Simulation summary

Zn substituting for Al in Cu2GaAlO4 [P-3m1] (under -1.2% of biaxial strain in the (0001) plane, 1 in 4) was studied in PBEsol, where its substitutional energy equals 5.06 eV.
Within vdW-DF-C09, TiMoN [I41md] (remark: doubtful: it includes the strain energy of another functional's geometry) is found to have a heat of formation of -1.14 eV/atom.
Within PBEsol, Na2Au (101) [I4/mcm] (film thickness 11.0 Å) is found to have a γ_surf of 0.41 J m⁻².
ordered InSb0.5As0.5 [P-4m2] was studied in PET-OMat-S (machine-learned potential), where its Debye temperature from elastic constants equals 205.0 K.